DFT results

Q: What does HISS give for interstitial boron (B_i) in monoclinic HfO2 (space group P21/c) (net spin 1 μB at charge +2 and 0 μB at charge +1, in a metastable form at charge +2) (remark: one charge is never the lowest (negative U); the host also self-traps holes; such barriers missed their lab check, and real ones can be far lower)?
A: The classical hole trapping barrier from configuration-coordinate potential energy curves, defect charge +1 before capture is 0.87 eV and the non-radiative hole-capture barrier by Marcus theory, starting from charge state +1 is 0.75 eV.